{"formula": "CuHf₄Zn", "sg": "P4/mcc", "case": "(101) facet, 3.9 Å thick layer", "xc": "PET-OMat-S (machine-learned potential)", "surface energy γ [J m-2]": 1.7}
{"formula": "NbRuTaW", "sg": "F4̄3m", "case": "(110) facet, 6.7 Å thick layer", "xc": "DFT (PBEsol)", "surface energy γ [J m-2]": 3.1}
{"formula": "AlB2-type B₂Zr", "sg": "P6/mmm", "case": "(101̄1) facet, 8.6 Å thick layer", "xc": "optB88-vdW", "remark": "doubtful: it includes the strain energy of another functional's geometry", "surface energy γ [J m-2]": 3.0}
{"formula": "Cu₄PtRh", "sg": "P4/mmm", "case": "(101) facet, 10.5 Å thick layer", "xc": "DFT (PBEsol)", "surface energy γ [J m-2]": 2.1}
{"formula": "HfMoN", "sg": "P4/nmm", "case": "(110) surface, 9.0 Å film", "xc": "optB88-vdW", "remark": "doubtful: it includes the strain energy of another functional's geometry", "surface energy γ [J m-2]": 2.3}
{"formula": "RhRu₅", "sg": "C2/m", "case": "(100) facet, 9.4 Å thick layer", "xc": "r2SCAN meta-GGA", "surface energy γ [J m-2]": 3.2}
{"formula": "P₂SbSn₄", "sg": "R3̄m", "case": "(112̄0) facet, 10.2 Å thick layer", "xc": "PET-OMAD-S (machine-learned potential)", "surface energy γ [J m-2]": 0.5}
{"formula": "CrHf₂N₃", "sg": "I4/mmm", "case": "(001) facet, 6.6 Å thick layer", "xc": "DFT (PBEsol)", "surface energy γ [J m-2]": 1.1}
{"formula": "Ga₅Sr", "sg": "P6/mmm", "case": "(112̄0) facet, 6.8 Å thick layer", "xc": "r2SCAN+SOC", "remark": "doubtful: it includes the strain energy of another functional's geometry", "surface energy γ [J m-2]": 0.6}
{"formula": "Ag₈Rh", "sg": "I4/mmm", "case": "(110) facet, 12.0 Å thick layer", "xc": "rVV10", "remark": "doubtful: it includes the strain energy of another functional's geometry", "surface energy γ [J m-2]": 1.1}
{"formula": "HfZrCSb", "sg": "P-3m1", "case": "(11-20) surface, 5.1 Å film", "xc": "HSE06 hybrid DFT", "remark": "doubtful: it includes the strain energy of another functional's geometry", "surface energy γ [J m-2]": 1.8}
{"formula": "CCrGaNb", "sg": "P6₃mc", "case": "(112̄0) facet, 6.0 Å thick layer", "xc": "SevenNet-l3i5 (machine-learned potential)", "surface energy γ [J m-2]": 2.1}